Simulation summary

r2SCAN+rVV10 predicts that orthorhombic CuScSnTe3 [Cmcm, #63] has a calculated least direct gap with spin-orbit coupling of 0.60 eV.

r²SCAN gives tetragonal LaPtAl6 [P4/mmm, #123] a resistivity times mean free path along worst axis of 27.7 ×10⁻¹⁶ Ω m².

r²SCAN gives tetragonal Co3ZnIn2 [P4/mmm, #123] a net moment of 0.00 μB per atom.

r²SCAN predicts that ThCr2Si2-type TlCo2S2 [I4/mmm] has a plasma frequency of 2.21 eV, a rms Fermi velocity of 3.05 ×10⁵ m/s, a resistivity times mean free path of 33.1 ×10⁻¹⁶ Ω m², a lowest plasma frequency of 0.33 eV, a highest plasma frequency of 2.70 eV and a resistivity times mean free path along best axis of 22.3 ×10⁻¹⁶ Ω m².

r2SCAN+U predicts that trigonal Cs3SrNi2F9 [P-3m1, #164] has a largest spin moment within a sphere of 1.75 μB.

r2SCAN+rVV10 gives tetragonal CuCd2GaSe4 [I-42m, #121] a distance to the next valence band of 0.00 eV.

r²SCAN predicts that hexagonal ThPdAl [P-62m, #189] has a bulk modulus of 111 GPa.

r²SCAN predicts that orthorhombic TlSrAlF6 [Imma, #74] has a nearest neighbours (Al–F) of 1.78 Å, a nearest neighbours (Sr–F) of 2.36 Å and a nearest neighbours (Tl–F) of 2.74 Å.